DFT results

## Ta on the Si sublattice at the coincidence interface of Si-terminated CoSi2(111) against a graphene bilayer, solute coverage of one atom per 1.10 nm², surface unit cells matched 3:7, relative rotation 10.9°, 0.1% and 0.1% strain on graphene
rev-vdW-DF2 results
remark: the same calculation in r2SCAN missed its lab check; an idealized interface, with no sites tried inside the graphene
change in ideal work of separation per segregant atom, Rice-Wang thermodynamic model, segregant on the CoSi2 fracture surface (negative if embrittling): 0.00 eV

## theta-phase CuAl2, (112)[1-10] symmetric tilt GB, Ru on Cu site, solute concentration at the boundary of 1 atom/0.83 nm²
RPBE results
remark: not checked against measurements; the fracture surfaces are metastable
Rice-Wang change in work of separation per solute atom, solute at its most stable site on either fracture surface (negative if embrittling): 0.68 eV

## Ar at the Cu(111)/TiN(111) coincidence interface with N-terminated TiN, area per solute 0.66 nm², supercell with 4:3 surface cells, rotation angle 30°, in-plane strains in TiN of -2.4% and -2.4%
r2SCAN results
remark: this method missed its lab check; an idealized interface, with no sites tried inside the TiN
change in ideal work of separation per segregant atom, Rice-Wang thermodynamic model, segregant on the TiN fracture surface (negative if embrittling): -5.26 eV
change in Griffith work of interfacial separation due to the solute, per unit area, solute on the TiN free surface after cleavage: -1.27 J/m2

## Si→Ru substitution at the coincident-site-lattice interface of C54 TiSi2(001) and TiN(111) with Ti termination, one solute in every 1.38 nm², 7:19 surface cells coincident, 4.2° twist, TiN lattice strained by -3.1% and -3.6%, axes ordered from a (shortest) to c (longest)
r2SCAN results
remark: this method missed its lab check; an idealized interface, with no sites tried inside the TiN; may depend strongly on the coverage; the host has moments that may be an artifact; the interface was relaxed in a higher electronic state; the conductor would break within itself first
change in ideal work of separation per segregant atom, Rice-Wang thermodynamic model, segregant on the TiSi2 fracture surface (negative if embrittling): 0.12 eV
change in Griffith work of interfacial separation due to the solute, per unit area, solute on the TiSi2 free surface after cleavage: 0.01 J/m2

## Rh-doped Cu Σ5 (310)[001] symmetric tilt grain boundary (fcc), solute concentration at the boundary of 1 atom/0.81 nm²
RPBE results
remark: only its sign in r2SCAN was checked against measurements
Rice-Wang ΔW_sep per solute, no solute migration to a better surface site after cleavage (< 0 embrittling): 0.60 eV

## Co substituting for Al at the Σ3 (112)[1-10] symmetric tilt grain boundary in RhAl with the CsCl structure, solute concentration at the boundary of 1 atom/0.87 nm²
PBEsol results
remark: not checked against measurements
Rice-Wang change in work of separation per solute atom, solute at its most stable site on either fracture surface (negative if embrittling): 0.40 eV

## tungsten on the aluminum sublattice at the (113)[1-10] symmetric tilt CSL boundary (Σ = 11) in the L1_2 phase of Al3Sc, solute concentration at the boundary of 1 atom/1.11 nm²
PBEsol results
remark: not checked against measurements
Rice-Wang ΔW_sep per solute, no solute migration to a better surface site after cleavage (< 0 embrittling): 0.94 eV

## Mg at the Rh(111)/TiN(111) coincidence interface with N-terminated TiN, area per solute 1.00 nm², supercell with 16:13 surface cells, rotation angle 13.9°, in-plane strains in TiN of -0.4% and -0.4%
r2SCAN results
remark: this method missed its lab check; an idealized interface, with no sites tried inside the TiN; the host has moments that may be an artifact
Rice-Wang embrittlement energy per solute atom, signed negative for embrittlers and positive for cohesion enhancers, solute ending up on the Rh fracture surface: 0.39 eV
ΔW_sep per unit area, solute staying with the Rh slab on separation: 0.06 J/m2

## arsenic at the Σ3 (110) twist boundary in body-centered cubic molybdenum, solute concentration at the boundary of 1 atom/0.84 nm²
r2SCAN results
remark: only its sign was checked against measurements
Rice-Wang change in work of separation per solute atom, solute at its most stable site on either fracture surface (negative if embrittling): -2.36 eV
ΔW_sep (solute at its lowest-energy fracture-surface site): -0.45 J/m2

## Mo in place of Ni at the NiAl(110)/Ta(110) (bcc) coincidence interface, area per solute 0.70 nm², surface cell ratio 2:3, relative rotation 0°, residual Ta strain 0.1% / 0.1%
RPBE results
remark: the same calculation in r2SCAN missed its lab check; an idealized interface, with no sites tried inside the Ta; the conductor would break within itself first
Rice-Wang embrittlement energy per solute atom, signed negative for embrittlers and positive for cohesion enhancers, solute ending up on the Ta fracture surface: 1.10 eV

## Hf at the coincidence-site-lattice interface Ru(0001)/β-Si3N4(0001), area per solute 1.58 nm², supercell with 25:3 surface cells, rotation angle 30°, in-plane strains in Si3N4 of 2.6% and 2.6%
PBEsol results
remark: the same calculation in r2SCAN missed its lab check; an idealized interface, with no sites tried inside the Si3N4; the fracture surfaces are metastable
Rice-Wang embrittlement energy per solute atom, signed negative for embrittlers and positive for cohesion enhancers, solute ending up on the Ru fracture surface: 0.54 eV

## Al-for-Si substitution at the Si-terminated CoSi2(111)/N-terminated TaN(0001) (WC-type) CSL interface, area per solute 0.86 nm², supercell with 7:12 surface cells, rotation angle 10.9°, in-plane strains in TaN of -2.2% and -2.2%
r2SCAN results
remark: this method missed its lab check; an idealized interface, with no sites tried inside the TaN; a lower structure may exist; the clean interface may be only metastable; the conductor would break within itself first; the fracture surfaces are metastable
change in ideal work of separation per segregant atom, Rice-Wang thermodynamic model, segregant on the TaN fracture surface (negative if embrittling): -0.26 eV
change in Griffith work of interfacial separation due to the solute, per unit area, solute on the TaN free surface after cleavage: -0.05 J/m2

## hydrogen at the coincidence-lattice interface between Cu(111) and the N-terminated (000-1) face of wurtzite-structure AlN, area per solute 0.72 nm², supercell with 13:9 surface cells, rotation angle 13.9°, in-plane strains in AlN of -2.2% and -2.2%
r2SCAN results
remark: this method missed its lab check; an idealized interface, with no sites tried inside the AlN; the cell's two interfaces act on each other across the thin layer; the fracture surfaces are metastable; the conductor would break within itself first
Rice-Wang embrittlement energy per solute atom, signed negative for embrittlers and positive for cohesion enhancers, solute ending up on the Cu fracture surface: 0.34 eV
ΔW_sep per unit area, solute staying with the Cu slab on separation: 0.08 J/m2

## Mn incorporated on an interfacial Ni lattice site in a commensurate NiAl(110)/Ru(0001) heterostructure, area per solute 0.93 nm², surface cell ratio 8:15, relative rotation 30°, residual Ru strain -0.2% / -2.2%
PBEsol results
remark: the same calculation in r2SCAN missed its lab check; an idealized interface, with no sites tried inside the Ru; the conductor would break within itself first
Rice-Wang embrittlement energy per solute atom, signed negative for embrittlers and positive for cohesion enhancers, solute ending up on the Ru fracture surface: 1.09 eV

## Mn substituting for Ni at the coincidence interface of Si-terminated NiSi2(111) with O-terminated α-quartz SiO2(0001), one solute atom per 0.88 nm², matched at 7:4 surface cells, rotated by 19.1°, SiO2 strained by 2.4% and 2.4%
RPBE results
remark: the same calculation in r2SCAN missed its lab check; an idealized interface, with no sites tried inside the SiO2; the partner has distorted; the conductor would break within itself first; the bare oxygen-rich face may have a lower form
change in ideal work of separation per segregant atom, Rice-Wang thermodynamic model, segregant on the NiSi2 fracture surface (negative if embrittling): -0.02 eV

## boron at the coincidence-lattice interface between Ru(0001) and the N-terminated (000-1) face of wurtzite-structure AlN, area per solute 0.76 nm², supercell with 4:3 surface cells, rotation angle 30°, in-plane strains in AlN of 0.5% and 0.5%
PBEsol results
remark: the same calculation in r2SCAN missed its lab check; an idealized interface, with no sites tried inside the AlN
Rice-Wang embrittlement energy per solute atom, signed negative for embrittlers and positive for cohesion enhancers, solute ending up on the Ru fracture surface: -0.42 eV

## Ru in place of Ti at the coincidence-lattice heterointerface of C54 TiSi2(001) and Si-terminated 3C-SiC(111), one solute in every 0.59 nm², 3:7 surface cells coincident, 10.7° twist, SiC lattice strained by 1.6% and 1%, axes ordered from a (shortest) to c (longest)
PBEsol results
remark: the same calculation in r2SCAN missed its lab check; an idealized interface, with no sites tried inside the SiC; includes a transfer of charge that parted faces wouldn't have
change in ideal work of separation per segregant atom, Rice-Wang thermodynamic model, segregant on the SiC fracture surface (negative if embrittling): 2.79 eV

## Sc at the coincidence interface of Mo(110) with Ru(0001), one solute atom per 1.05 nm², matched at 15:16 surface cells, rotated by 24.7°, Ru strained by 3% and 0.9%
RPBE results
remark: the same calculation in r2SCAN missed its lab check; an idealized interface, with no sites tried inside the Ru
Rice-Wang embrittlement energy per solute atom, signed negative for embrittlers and positive for cohesion enhancers, solute ending up on the Mo fracture surface: -0.67 eV

## Bi solute at the CSL-matched Cu(111)‖Ti(0001) interface, area per solute 0.66 nm², surface cell ratio 4:3, relative rotation 30°, residual Ti strain -0.6% / -0.6%
r2SCAN results
remark: this method missed its lab check; an idealized interface, with no sites tried inside the Ti; the conductor would break within itself first
Rice-Wang embrittlement energy per solute atom, signed negative for embrittlers and positive for cohesion enhancers, solute ending up on the Cu fracture surface: -2.36 eV
ΔW_sep per unit area, solute staying with the Cu slab on separation: -0.57 J/m2

## Mn on the Al site at the coincidence interface between RuAl(110) and Ta-terminated TaN(0001) in the WC structure, area per solute 1.51 nm², supercell with 6:10 surface cells, rotation angle 24.7°, in-plane strains in TaN of 1.6% and -0.5%
RPBE results
remark: the same calculation in r2SCAN missed its lab check; an idealized interface, with no sites tried inside the TaN; the conductor would break within itself first
change in ideal work of separation per segregant atom, Rice-Wang thermodynamic model, segregant on the RuAl fracture surface (negative if embrittling): -0.03 eV

## S in the Σ7 (0001) twist grain boundary of HCP Ru, solute concentration at the boundary of 1 atom/1.33 nm²
r2SCAN results
remark: only its sign was checked against measurements
Rice-Wang ΔW_sep per solute, no solute migration to a better surface site after cleavage (< 0 embrittling): -1.64 eV
change in the Griffith work of interfacial separation due to the solute (solute left at the site where cleavage finds it): -0.20 J/m2

## interstitial N at the coincidence interface of Pnma NiSi(010) with Ta-terminated WC-type TaN(0001), one solute atom per 1.42 nm², matched at 5:19 surface cells, rotated by 7.4°, TaN strained by 3.5% and -3%
RPBE results
remark: the same calculation in r2SCAN missed its lab check; an idealized interface, with no sites tried inside the TaN; the conductor would break within itself first
change in ideal work of separation per segregant atom, Rice-Wang thermodynamic model, segregant on the NiSi fracture surface (negative if embrittling): 0.26 eV

## Ti substituting for Cu at the coincidence interface of Al-terminated θ-CuAl2(001) with Ti(0001), area per solute 1.08 nm², surface cell ratio 3:15, relative rotation 15°, residual Ti strain 0.1% / -3.6%
RPBE results
remark: the same calculation in r2SCAN missed its lab check; an idealized interface, with no sites tried inside the Ti; the partner has distorted; the interface was relaxed in a higher electronic state; may depend strongly on the coverage; the conductor would break within itself first; the fracture surfaces are metastable
change in ideal work of separation per segregant atom, Rice-Wang thermodynamic model, segregant on the CuAl2 fracture surface (negative if embrittling): 0.80 eV

## N interstitial at the Σ5 (310)/[001] symmetric tilt GB in NiSi2 (fluorite structure), solute concentration at the boundary of 1 atom/0.92 nm²
RPBE results
remark: not checked against measurements; may depend strongly on the coverage; the fracture surfaces are metastable; the cut leaves faces that lie above the crystal's plain ones
Rice-Wang ΔW_sep per solute, no solute migration to a better surface site after cleavage (< 0 embrittling): 0.16 eV